HSE06 gives Sr2ZnNAs (P2_1/m) a calculated Eg^dir of 1.610 eV.